Calculated properties

| Crystal | Case | Method | Remark | Result |
|---|---|---|---|---|
| aminated monoclinic HfO2(001) (bridging NH2: 3.8 nm⁻², bridging OH: 3.8 nm⁻²) | N atom (bonded to 2 H and N; accepting an H bond from N, donating an H bond to O) of intact adsorbed N2H4, coverage 0.95 per nm² | PBEsol ΔSCF on r²SCAN+rVV10 geometries | not checked against measurements; the surface is metastable, as it has a lower form | ΔE_B(N 1s) relative to N coordinated by 2 H and one N in N2H4 gas -1.04 eV |
| silanol-terminated SiO2 (α-cristobalite, (101) face) with 4.9 single ≡Si–OH sites per nm² | N atom (in CH5GaN; bonded to 2 H and Ga; accepting an H bond from O) of the adsorbed product of the step O-GaMe2* + NH3 → O-GaMe(NH2)* + CH4 (earlier: GaMe3 binds at O-H and loses Me as CH4), coverage 0.61 per nm² | PBEsol ΔSCF on r²SCAN+rVV10 geometries | not checked against measurements; the product may have lower forms | ΔBE(N 1s) vs. gas-phase NH3 (reference N bonded to 3 H) -1.01 eV |
| bare (010) surface of NiSi (space group Pnma, b < a and b < c) | N atom (bonded to 2 C and Hf, and to Ni of the surface) of intact adsorbed Hf(NEtMe)4, coverage 0.44 per nm² | RPBE ΔSCF on r²SCAN+rVV10 geometries | not checked against measurements; the thin slab distorts; the surface is metastable, as it has a lower form | core-level N 1s binding-energy shift (relative to N bonded to 2 C and Hf in gaseous Hf(NEtMe)4, after adding the adsorbate-free surface's work function) 0.63 eV |
| GaN | scandium substituting for gallium adjacent to zinc substituting for gallium, charge -1, atom: N with 2 Ga at 1.90 Å, 1 Zn at 2.02 Å and 1 Sc at 2.03 Å, 2.0 Å from the defect | r²SCAN ΔSCF | such values missed their lab check | ΔE_B(N 1s) relative to the perfect crystal -1.22 eV; initial-state N 1s binding-energy shift with respect to the pristine crystal -1.24 eV; final-state contribution to the N 1s core-level shift relative to the perfect crystal 0.02 eV |
| (010) β-Ga2O3 hydroxylated to 5.8 bridging and 5.8 terminal OH/nm² | N atom (in NH2; bonded to 2 H, and to Ga of the surface; accepting an H bond from O) of the adsorbed product of the step OH* + NH3 → NH2* + H2O, coverage 0.73 per nm² | HSE06 ΔSCF on r²SCAN+rVV10 geometries | not checked against measurements; the product may have lower forms | ΔBE(N 1s) vs. gas-phase NH3 (reference N bonded to 3 H) -2.35 eV |
| clean Ir(111) surface | N atom (bonded to 2 C and Zr, and to Ir of the surface; one of 2 alike) of intact adsorbed Zr(NEtMe)4, coverage 0.63 per nm² | r²SCAN ΔSCF on r²SCAN+rVV10 geometries | not checked against measurements | core-level N 1s binding-energy shift (relative to N bonded to 2 C and Zr in gaseous Zr(NEtMe)4, after adding the adsorbate-free surface's work function) 0.71 eV; initial-state part of the N 1s shift (relative to N bonded to 2 C and Zr in gaseous Zr(NEtMe)4, after adding the adsorbate-free surface's work function) 3.05 eV; final-state (screening) part of the N 1s shift (relative to N bonded to 2 C and Zr in gaseous Zr(NEtMe)4, after adding the adsorbate-free surface's work function) -2.34 eV |
| Ru(0001) with one hcp-bound O atom per four top-layer Ru atoms (2×2 periodicity) | N atom (bonded to 2 C and Si) of intact adsorbed SiH3(NEt2), coverage 0.99 per nm² | r²SCAN ΔSCF on r²SCAN+rVV10 geometries | not checked against measurements; at best metastable, as a reacted form is lower; the hole is probably overscreened in this small cell | core-level N 1s binding-energy shift (relative to N bonded to 2 C and Si in gaseous SiH3(NEt2), after adding the adsorbate-free surface's work function) -0.61 eV; final-state (screening) part of the N 1s shift (relative to N bonded to 2 C and Si in gaseous SiH3(NEt2), after adding the adsorbate-free surface's work function) -1.90 eV |
| Al0.25Ga0.75N/GaN(0001) with the Al0.25Ga0.75N coherently strained to the substrate | N atom (bonded to 4 Ga at 1.95 to 2.08 Å; 3.0 Å from the defect's centre; 6.2 Å into the GaN from the interface at the N face (000-1) of GaN) at an N vacancy (charge -1; 6.2 Å into the GaN from the interface at the N face (000-1) of GaN) in a stack | PBEsol ΔSCF on HSE06 geometries | atoms' shifts narrowly missed their lab check; one small model of the interface; the alloy is an ordered stand-in | N 1s binding energy shift with respect to the same atom without the defect -0.38 eV; N 1s initial-state shift referenced to the same atom without the defect -0.20 eV; ΔE_B^final(N 1s), screening term only, vs. the same atom without the defect -0.18 eV |
| a-InGaZnO4 (6.9 OH/nm²) | N atom (bonded to 2 C and Hf; N-C 1.45 Å, N-Hf 2.01 Å; one of 2 alike) of intact adsorbed Hf(NEtMe)4, coverage 0.43 per nm² | r²SCAN ΔSCF on r²SCAN+rVV10 geometries | not checked against measurements; one small patch, and a learned potential made the glass; the surface is metastable, as it has a lower form; at best metastable, as a reacted form is lower | N 1s binding energy shift vs. N bound to 2 C and Hf in gaseous TEMAH -0.20 eV; N 1s initial-state shift vs. N bonded to 2 C and Hf in TEMAHf vapor 0.61 eV; contribution of final-state effects to the N 1s XPS shift relative to nitrogen bonded to 2 C and Hf in gaseous tetrakis(ethylmethylamido)hafnium -0.81 eV |
| bare, unpassivated (110) In0.5Ga0.5As | N atom (bonded to 2 H and N) of intact adsorbed N2H4, coverage 0.69 per nm² | HSE06 ΔSCF on r²SCAN+rVV10 geometries | not checked against measurements; the alloy is an ordered stand-in | ΔE_B(N 1s) relative to N coordinated by 2 H and one N in N2H4 gas -1.25 eV |
| germanium (100) surface in the 2×1 reconstruction with one hydrogen atom bonded to each dimer atom | N atom (in C8H24N4Ta; bonded to 2 C and Ta; N-C 1.45 Å, N-Ta 1.95 Å) of the adsorbed product of the step Ge-H* + Ta(NMe2)5 → Ge-Ta(NMe2)4* + HNMe2, coverage 0.78 per nm² | HSE06 ΔSCF on r²SCAN+rVV10 geometries | not checked against measurements; the product may have lower forms; less sure, as electrons probably drifted into a level that the hole pulls down | ΔBE(N 1s) referenced to N with 2 C neighbors and one Ta neighbor in gaseous Ta(NMe2)5, 5-atom average 0.72 eV |
| bare C54-TiSi2(001) | N atom (bonded to 2 C and Hf, and to Ti of the surface; one of 2 alike) of intact adsorbed HfCp(NMe2)3, coverage 0.64 per nm² | PBEsol ΔSCF on r²SCAN+rVV10 geometries | not checked against measurements; the thin slab distorts; the surface is metastable, as it has a lower form; partly dissociated, with a bond stretched by over 18%; at best metastable, as a reacted form is lower | core-level N 1s binding-energy shift (relative to N bonded to 2 C and Hf in gaseous HfCp(NMe2)3, a mean over 3 such atoms, after adding the adsorbate-free surface's work function) -0.52 eV |